Within DFT-r2SCAN, Hf impurity at the (10-12) symmetric tilt boundary with [1-210] tilt axis in hexagonal close-packed Ru (1 solute atom per 0.69 nm²) (remark: this method missed its lab check) is found to have an E_seg,min (from a bulk Ru substitutional site, negative if bound) of -0.87 eV.